[r2SCAN on HSE06 geometries] diamond cubic Si [Fd-3m], As on Si's site next to Se on Si's site, charge 0, spin 1/2, about C3v symmetry, nucleus: Si with 3 Si at 2.33 to 2.34 Å and 1 Se at 2.41 Å, with the most spin, mean of 3 alike (remark: probably depends on the cell's size; the isotropic part lacks core polarization): isotropic hyperfine interaction with the ²⁹Si nucleus = -34.9 MHz, anisotropic HF interaction constant b for ²⁹Si (defined by A∥ = a + 2b) = -11.9 MHz